At the HSE06-D3(BJ)//r²SCAN+rVV10 level, the reaction O-VOCl2* + H2O → O-VOCl(OH)* + HCl (co-reactant's ligand exchange; following O-H* + VOCl3 → O-VOCl2* + HCl; the grafted V is bonded to one O of the surface) on α-cristobalite SiO2(101) with 4.9 single silanols per nm² (1.63 nm² cell) (remark: r2SCAN+rVV10 missed its lab check on barriers) shows an E$_a$ from the adsorbed state of 0.76 eV, a transition state energy with respect to the isolated reactants of 0.08 eV, a reverse barrier from the adsorbed products of 0.38 eV and an overall kinetic barrier for reaction and desorption (largest cumulative climb between any state and a later one) of 0.88 eV.

At the rev-vdW-DF2//r²SCAN+rVV10 level, the etch step (*Si)GeH2(OH) + H2O(g) → *SiH + GeH2(OH)2(g) (H2O breaking the last Ge-Si back bond) on Si(111) surface with each topmost Si atom bonded to one H atom (1.15 nm² cell) (remark: r2SCAN+rVV10 missed its lab check on barriers; the reference surface relaxed to a lower form) shows an E$_a$ (from the adsorbed state) of 1.71 eV, a barrier height relative to the separated reactants of 1.36 eV and a reverse barrier from the adsorbed products of 1.36 eV.